First-principles data

crystal  space group  system  functional  remark  result
lanthanum nickel antimonide (La₅Ni₂Sb)  Fmmm  -  PBEsol  -  lattice constant a 11.27 Å; lattice constant b 11.29 Å; lattice constant c 13.46 Å
Ge1 I2 Sr4 Te1  P2/m  Sb incorporated on the Ge sublattice, 1 in 4  OFR2  -  calculated widest gap near the Fermi level 0.396 eV; calculated gap between filled and empty levels 0.000 eV
Ge9Si7  R3m  C substituting for Ge (site 6 of 9), 1 in 27  revPBE0  -  calculated widest gap near the Fermi level 1.342 eV; calculated gap between filled and empty levels 1.342 eV
lutetium copper oxide (LuCuO₃)  Pnma  (100)-oriented surface, 12.2 Å film  r2SCAN  -  surface energy 1.21 J/m2
La2ZnCrO6  R-3  neutral La vacancy, 40-atom cell  r2SCAN  -  net spin moment of the cell 5 μB; largest spin moment on one atom 1.623 μB
SrRhSn intermetallic  P4/nmm  (100)-oriented surface, 9.0 Å film  PET-OMAD-S (machine-learned potential)  -  surface energy 0.74 J/m2
tungsten molybdenum aluminum nitride (WMo₂AlN₄)  P3m1  (112̄0)-oriented surface, 7.4 Å film  PBEsol  -  surface energy 1.53 J/m2
indium iridium oxide (In₂Ir₂O₇)  Fd3̄m  -  PBEsol  -  volume 11.4 Å³/atom
Ti₄CoCu₃ intermetallic  P4mm  Cd incorporated on the Cu sublattice (next to 2 Co, 6 Cu and 6 Ti), 1 in 12  HSE06  -  substitution energy 0.52 eV
hexagonal GaTe  P63/mmc  Cd substituting for Te, 1 in 16  HSE06+D3(BJ)  -  calculated gap between filled and empty levels 0.000 eV
copper molybdenum tungsten oxide (Cu₄MoW₃O₁₄)  P1  -  PET-MAD-S 1.6 (machine-learned potential)  -  energy of mixing from Cu2Mo2O7 and Cu2W2O7 in the P-1 structure -1.623 meV/atom
Al1 As3 Ga4 N2  R3m  -  PET-OMAD-S (machine-learned potential)  -  elastic constant C44 38.07 GPa; Poisson's ratio (Hill average) 0.315; Vickers hardness (empirical estimate) 5.823 GPa; longitudinal speed of sound in a polycrystal 5.202 km/s; transverse speed of sound in a polycrystal 2.705 km/s; elastic Debye temperature 346.5 K
ScGaAl6N8  Pm  neutral Al vacancy (site 5 of 6), 32-atom cell  TPSS  -  net spin moment of the cell 3 μB; largest spin moment on one atom 0.510 μB
lanthanum iron silicide (LaFeSi)  P4/nmm  -  r2SCAN  -  volume 20.1 Å³/atom
Ca₃Rh₈In intermetallic  Cm  -  HSE06  -  density of states within about 0.4 eV of the Fermi level 0.629 states/eV per atom
Ti3Ir2Pt  P4/mmm  -  r2SCAN  -  calculated band gap 0.00 eV
Ag₅Cu₃ intermetallic  P4̄m2  -  r2SCAN  -  density of states within about 0.4 eV of the Fermi level 0.278 states/eV per atom
Au₉Sn intermetallic  C2/m  (010)-oriented surface, 6.2 Å film  r2SCAN  -  work function 4.95 eV
C8 Si5 W3  Cm  Ga incorporated on the Si sublattice (site 5 of 5), 1 in 10  WC  -  density of states within about 0.4 eV of the Fermi level 0.212 states/eV per atom
SrMnPdAs2  I-4m2  -  PBEsol  -  elastic constant C13 56.76 GPa; elastic constant C33 61.56 GPa; elastic constant C44 35.35 GPa; largest spin moment on one atom 3.308 μB; Poisson's ratio (Hill average) 0.311; longitudinal speed of sound in a polycrystal 3.908 km/s
lanthanum zinc silicide (LaZn₃Si)  I4mm  -  HSE06  doubtful: it includes the strain energy of another functional's geometry  formation energy -0.49 eV/atom
Bi4Se3O4  Amm2  -  HSE06  -  calculated widest gap near the Fermi level 1.255 eV; calculated gap between filled and empty levels 1.255 eV
Ge1 Ta1 Te4  Cmc2₁  nanosheet, 1 layer  r²SCAN+D3(BJ)  -  work function 4.50 eV
Al3 In4 P5 Sb2  Cm  neutral In vacancy (site 3 of 4), 42-atom cell, from the pure elements  SevenNet-l3i5 (machine-learned potential)  -  formation energy 1.48 eV